DFT results

Cu3Si, (100) film, about 7 Å thick, with Zn for the outermost Cu / DFT-LDA / density of states N(E) averaged over approximately EF ± 0.2 eV: 0.237 states/eV per atom